First-principles data

r²SCAN+U shifted to the HSE06 gap predicts that BaF7NiZn in P21/c, #14 has a RI (long-wavelength limit) of 1.65, an optical dielectric constant of 2.72, a real refractive index (589 nm) of 1.70, a long-wavelength refractive-index anisotropy of 0.113, a birefringence at a wavelength of 589 nm of 0.156 and an Abbe no. of 13.
DFT (r2SCAN) gives Ca2Ir3In9 in Cmcm a ΔEf of -0.4 eV per atom.
hybrid DFT (HSE06) predicts that BCuO5Pa in C2/c, #15 has a magnitude of the largest Cu magnetic moment within atomic spheres of 0.74 μB and a magnitude of the largest O magnetic moment within atomic spheres of 0.10 μB.
r²SCAN+U gives F6MnTl2 in Fm-3m, #225 a TMF of 1.2 K, a Curie-Weiss temperature θCW of -3.5 K, a bandwidth of the spin-wave dispersion of 0.40 meV and a spin-wave velocity vsw (maximum) of 0.26 km/s.
r²SCAN+rVV10 gives PdTa2Te5 in Cmcm, #63 a mean Bader charge on palladium atoms of -0.48 e, a mean Bader charge on tantalum atoms of 1.42 e and a mean Bader charge on tellurium atoms of -0.47 e.
r²SCAN+rVV10 gives La6P2SbSe3 in C2/m, #12 a density of states at the Fermi energy including spin-orbit interaction of 0.39 per eV per atom.
r²SCAN + spin-orbit coupling predicts that BiCdInS4 in Imma, #74 has a spin splitting ΔEVB of 0.00 meV, a VB spin-splitting coefficient α of 0.00 eV Å, a conduction-band spin splitting of 0.00 meV and a conduction-band spin-splitting coefficient α of 0.00 eV Å.
DFT (r2SCAN) gives GaSb5Ti10 in I422, #97 a Ti 3d projected DOS at the Fermi level (states/eV per Ti atom) of 1.27, a Ga 4s projected DOS at the Fermi level (states/eV per Ga atom) of 0.004, a Ga 4p projected DOS at the Fermi level (states/eV per Ga atom) of 0.12, a Sb 5s projected DOS at the Fermi level (states/eV per Sb atom) of 0.007 and a Sb 5p projected DOS at the Fermi level (states/eV per Sb atom) of 0.064.
DFT (r2SCAN) gives Ba2NpO6Pb in C2/m, #12 an energy above the ground-state hull of 24 meV atom⁻¹, an E_coh of 5.66 eV per atom, a mass per unit volume of 7.77 g/cm³ and a SOC-corrected formation energy of -2.825 eV per atom.
hybrid DFT (HSE06) predicts that CsF6FeNi in Imma, #74 has a magnitude of the largest Fe magnetic moment within atomic spheres of 4.11 μB, a magnitude of the largest Ni magnetic moment within atomic spheres of 1.75 μB and a magnitude of the largest F magnetic moment within atomic spheres of 0.14 μB.
DFT (r2SCAN) predicts that O6Sb2Sn in P-31m, #162 has an atomic volume of 14 Å3/atom.
r²SCAN+U predicts that Zn3Fe4Mo6O24 in P-1 has a hole effective density of states (Nv) at 300 K of 1.4e+20 cm⁻³, an E(VB) − E(VB−1) in the spin channel of the valence-band maximum of 0.07 eV and a magnitude of the VBM offset between spin channels of 1.74 eV.
DFT (r2SCAN) predicts that ordered AuBSe0.5S1.5 in C2, #5 has a ΔEf of -0.1 eV per atom.
DFT (r2SCAN) gives Sc3Ag8 in C2/m a bare conduction-electron plasma energy Ep of 3.65 eV, a smallest principal Drude plasma energy ħω_p of 2.54 eV, a position of the lowest plasmon resonance of 9.71 eV, a quasi-static Q_LSPR (−ε1/ε2) at 633 nm of 0.17, a solar-weighted absorptance of an optically thick sample of 42 % and a fraction of daylight transmitted by a 10-nm-thick film of 32 %.
DFT (r2SCAN) predicts that MgPt2Zn2 in C2/m, #12 has a bare conduction-electron plasma energy Ep of 7.05 eV, a smallest principal Drude plasma energy ħω_p of 6.69 eV, a position of the lowest plasmon resonance of 15.71 eV, a quasi-static Q_LSPR (−ε1/ε2) at 633 nm of 0.71, a solar-weighted absorptance of an optically thick sample of 32 % and a fraction of daylight transmitted by a 10-nm-thick film of 36 %.
r²SCAN+rVV10 gives IrNi2Te6 in P-31m, #162 a density of states at the Fermi energy including spin-orbit interaction of 0.37 per eV per atom.
DFT (r2SCAN) predicts that SrCa2MoO6 in P21/c has a ΔEf of -2.9 eV per atom.
DFT (r2SCAN) gives CdKLiS2 in P3m1, #156 an effective mass of electrons in the (001) plane of 0.23 m₀ and a conduction-band effective mass along c of 0.36 m₀.
r²SCAN+U gives cobalt metagermanate (CoGeO3) in R-3, #148 a cobalt electric field gradient (Vzz) of 9.92 ×10²¹ V/m², a ηQ(Co) of 0.00, a magnitude of the Co quadrupole coupling constant of 101 MHz, a maximum cobalt nuclear quadrupole resonance (NQR) frequency of 21.6 MHz, a germanium electric field gradient (Vzz) of 2.02 ×10²¹ V/m² and a ηQ(Ge) of 0.00.
DFT (r2SCAN) gives the 193Ir nuclear gamma resonance (NGR) spectrum of Ir2Zn11 in I-43m, #217 a chemical isomer shift of Ir relative to iridium metal of -0.73 mm/s.
DFT (r2SCAN) predicts that In5La2Mg in I4/mmm, #139 has a real permittivity ε′ at 633 nm of -18 and an ε2 at 633 nm of 22.
DFT (r2SCAN) predicts that O6Ra2ReZn in Fm-3m, #225 has a bare conduction-electron plasma energy Ep of 1.15 eV, a position of the lowest plasmon resonance of 0.82 eV, a width of the transparent window on the high-energy side of the plasmon of 1.90 eV, a solar-weighted absorptance of an optically thick sample of 80 %, a fraction of daylight transmitted by a 10-nm-thick film of 93 % and a ⟨ε2^inter⟩ (800–2500 nm) of 0.15.
r²SCAN+rVV10 gives C10H10N2O2 in P21/c an average volume of carbon atoms by Bader partitioning of 10.5 Å³, an average volume of hydrogen atoms by Bader partitioning of 5.5 Å³, an average volume of oxygen atoms by Bader partitioning of 16.4 Å³ and an average volume of nitrogen atoms by Bader partitioning of 14.2 Å³.
DFT (r2SCAN) predicts that Bi2Si2Zr5 in Cmce, #64 has an interband imaginary permittivity ε″ at 3 eV of 14 and an interband imaginary permittivity ε″ at 5 eV of 12.
r²SCAN+rVV10 gives Sr3SnN in C2/m an energy separation between the two highest valence bands of 0.00 eV.
DFT (r2SCAN) predicts that O9Rh2ScSr4 in P321, #150 has an energy above the ground-state hull of 0.0 meV atom⁻¹, an E_coh of 5.53 eV per atom and a mass per unit volume of 5.68 g/cm³.
DFT (r2SCAN) gives Mg2Pt3Sc3 in P63/mcm, #193 a real permittivity ε′ at 633 nm of -6.9 and an ε2 at 633 nm of 15.
DFT (r2SCAN) gives HfNb2Pd9 in I4/mmm, #139 a NN Hf–Pd separation of 2.77 Å, a NN Nb–Pd separation of 2.77 Å and a NN Pd–Pd separation of 2.77 Å.
DFT (r2SCAN) predicts that NbCo10B3 in Fm-3m has a number of electrons in occupied 4d states per Nb atom of 4.3, a centroid of the occupied Nb 4d PDOS (EF = 0) of -3.19 eV, a number of electrons in occupied 3d states per Co atom of 7.8, a centroid of the occupied Co 3d PDOS (EF = 0) of -2.45 eV, a number of electrons in occupied 2p states per B atom of 2.9 and a centroid of the occupied B 2p PDOS (EF = 0) of -4.51 eV.
DFT (r2SCAN) predicts that Al5Ni4Pd in P4/mmm, #123 has a lightness (L*) of 64, a color coordinate a* of 4, a CIELAB b* (+ yellow, − blue) of -14 and a C*ab of 15.
DFT (r2SCAN) predicts that Ge4PdSr2Zn3 in P-4m2, #115 has a NN Zn–Ge separation of 2.51 Å, a NN Pd–Ge separation of 2.56 Å and a NN Sr–Zn separation of 3.34 Å.
DFT (r2SCAN) gives CuInPd4 in C2/m, #12 a real permittivity ε′ at 633 nm of -7.1 and an ε2 at 633 nm of 16.